Task: estimate the DFT-r2SCAN result for orthorhombic Sc3Cu4Ge4 (0 0 1) [Immm, no. 71] (terminated by ScGe2 over Sc).
Answer: WF 4.7 eV

Task: estimate the r2SCAN+rVV10 result for the (010) surface of Nb3WSe2S6 [Imm2] (ending in Se over S).
Answer: WF 5.8 eV

Q: What does DFT-r2SCAN give for orthorhombic Rh8Zn5B4 (1 1 0) [Cmmm, no. 65] (terminated by Rh over Zn)?
A: The WF is 4.4 eV.

Q: What does DFT-r2SCAN give for the (10-10) surface of CuIn [P6/mmm] (ending in CuIn over In)?
A: The WF is 4.4 eV.